Computed values

P substituting for Te in PtTe2 in P-3m1 (1 in 18) was studied in r2SCAN, where its unit-cell parameter a equals 4.022 angstrom, its c-axis length equals 5.520 angstrom, its average bond length at the dopant site (3 nearest neighbors) equals 2.456 angstrom and its ΔV$_{atom}$/V$_{atom}$ equals -1.059 %. Within PBEsol, In$_{3}$Al$_{5}$P$_{8}$ in Cm is found to have a unit-cell parameter a of 26.03 angstrom, a b lattice parameter of 3.974 angstrom and a c-axis length of 6.876 angstrom. Within PBEsol, Hg$_{5}$S$_{4}$Se in I$\bar{4}$m2 is found to have a unit-cell parameter a of 4.202 angstrom, a c-axis length of 29.59 angstrom, a calculated density of 7.691 g/cm^3, an average nearest-neighbour interatomic distance of 2.561 angstrom and a shortest interatomic distance d$_{min}$ of 2.551 angstrom. W$_{Nb}$ in SbNbS$_{4}$ in P$\bar{6}$m2 (25% W doping) was studied in PBE+D3(BJ), where its unit-cell parameter a equals 3.397 angstrom, its c-axis length equals 12.08 angstrom, its average bond length at the dopant site (6 nearest neighbors) equals 2.444 angstrom and its ΔV$_{atom}$/V$_{atom}$ equals -0.573 %.